Computed values

Q: What does PBEsol+DMFT give for a (11-20)-oriented rhombohedral MgLa2NbO6 surface (space group R-3, no. 148) (5.7 Å film)?
A: The computed E_g is 0.37 eV.

Task: estimate the r2SCAN result for orthorhombic CrIrCo2 (space group Cmcm, no. 63) (remark: doubtful).
Answer: computed E_g 0.00 eV